compound	space group	system	method	relative change in volume ΔV/V0 [%]
Sr3Ti2ZrO9	P4/mmm, tetragonal	pressurized to 4 GPa	GGA-PBE	-2.323
β-indium monoselenide	-	pressurized to 0.5 GPa	PBE+D3(BJ)	-1.718
CdZnSSe	P3m1	at 2 GPa	GGA-PBE	-3.392
ScNbO4 (scandium niobate)	P-4m2, tetragonal	pressurized to 10 GPa	GGA-PBE	-5.287
CuNiSeTe	R3m	at 12 GPa	GGA-PBEsol	-8.777
La2TiGaO6	P4/mmm, tetragonal	pressurized to 20 GPa	GGA-PBEsol	-8.148
SiIn	I-4m2, tetragonal	pressurized to 1.5 GPa	GGA-PBEsol	-2.066
In2PSb	R3m	at 8 GPa	GGA-PBEsol	-10.95
KLiNb2O6	R32, rhombohedral	pressurized to 8 GPa	GGA-PBEsol	-5.288
Ca2TiVO6	P4/mmm, tetragonal	pressurized to 3 GPa	GGA-PBEsol	-1.478
La2ScAlO6	P4/mmm, tetragonal	pressurized to 2 GPa	r²SCAN	-1.036
GeSiO4	P63mc	at 10 GPa	GGA-PBEsol	-6.217
Nb2C (diniobium carbide)	P-3m1, trigonal	pressurized to 3 GPa	GGA-PBE	-1.315
MoPBr	P-6m2	at 1.5 GPa	PBE+D3(BJ)	-1.986
Al2NP	P-6m2, hexagonal	pressurized to 6 GPa	PBE+D3(BJ)	-7.571
Ga3B3N4P2	P3m1, trigonal	pressurized to 4.5 GPa	rev-vdW-DF2	-7.835